Simulation summary

compound & symmetry & case & theory & result \\
\hline
rhombohedral Ge$_7$SSe$_5$Te & R3m & - & r²SCAN & hole conductivity effective mass (directional harmonic mean) 0.440 m_0 \\
W2S3Se & Cm & +1.2% biaxial strain in the (100) plane & r²SCAN+D3(BJ) & hole conductivity effective mass (directional harmonic mean) 0.644 m_0; strain energy per atom 4.612 meV atom⁻¹; half-trace of the in-plane stress tensor (compression negative) 3.337 GPa \\